Computed values

BiBO3 [R-3c, No. 167] | HSE06+D3 | ΔEf: -1.88 eV atom⁻¹
CaCoIn2 [Cmcm] | r2SCAN | ΔEf: -0.23 eV atom⁻¹
Cs3Fe2Cl9 [P-3m1, No. 164] | r²SCAN+U | ΔEf: -1.64 eV atom⁻¹
Ni2PtZn5 [I4/mmm, No. 139] | r2SCAN | ΔEf: -0.34 eV atom⁻¹
CuZnMnO4 [Imma] | r2SCAN | ΔEf: -1.57 eV atom⁻¹
Mn5PtSn2 [P-4m2, No. 115] | r2SCAN | ΔEf: -0.21 eV atom⁻¹
Be2CrO4H [P-3m1, No. 164] | r²SCAN+rVV10 | ΔEf: -2.46 eV atom⁻¹
AlBF6 [Fm-3m, No. 225] | PBE | ΔEf: -2.71 eV atom⁻¹
Sc5MnSi2 [Cmcm] | PBE | ΔEf: -0.44 eV atom⁻¹
Li9Sn2Si [P2/m, No. 10] | r2SCAN | ΔEf: -0.37 eV atom⁻¹
Ca2PrPbN [P4/mmm, No. 123] | PBE | ΔEf: -0.88 eV atom⁻¹
suredaite (PbSnS3) | r2SCAN | ΔEf: -0.57 eV atom⁻¹
Sr2FeRuO6 [I4/m, No. 87] | PBE | ΔEf: -1.90 eV atom⁻¹
Li3BiSeI4 [P-3m1] | r²SCAN+D4 | ΔEf: -1.05 eV atom⁻¹
Mg2AlCr3O8 [R-3m, No. 166] | HSE06 | ΔEf: -2.69 eV atom⁻¹
CaEuNH [P63mc, No. 186] | BEEF-vdW | ΔEf: -0.78 eV atom⁻¹
spinel CoRh2O4 | r²SCAN+U | ΔEf: -1.11 eV atom⁻¹
Ta4VAs4P [P63/mmc, No. 194] | r2SCAN | ΔEf: -0.71 eV atom⁻¹
Cs2H17 [Pmm2, No. 25] | r2SCAN | ΔEf: -0.04 eV atom⁻¹
β-RbSiH3 | r²SCAN+rVV10 | ΔEf: -0.20 eV atom⁻¹
ScHO [F-43m, No. 216] | r²SCAN+rVV10 | ΔEf: -2.43 eV atom⁻¹
NaPbIF2 [Cmcm, No. 63] | HSE06+D3 | ΔEf: -2.08 eV atom⁻¹
CsB2F7 [Pc, No. 7] | r²SCAN0 | ΔEf: -3.25 eV atom⁻¹
Na2PdC2 [Pnnm] | r2SCAN | ΔEf: -0.02 eV atom⁻¹
TiAu [P4/nmm, No. 129], spin-restricted | r2SCAN | ΔEf: -0.36 eV atom⁻¹
Mg2HfO4 [Imma, No. 74] | r²SCAN+U | ΔEf: -3.35 eV atom⁻¹
RbFeBr3 [I4/mmm] | r2SCAN | ΔEf: -1.21 eV atom⁻¹
Li2P2S6 [C2/m] | r2SCAN | ΔEf: -0.68 eV atom⁻¹
WCo3B2 [R-3m, No. 166] | r2SCAN | ΔEf: -0.17 eV atom⁻¹
spinel-type Fe2AlO4 | PBE | ΔEf: -1.74 eV atom⁻¹
Ba2LaBiO6 [C2/m, No. 12] | PBE | ΔEf: -2.36 eV atom⁻¹
Fe8Rh3Al [Pmmm] | r2SCAN | ΔEf: -0.29 eV atom⁻¹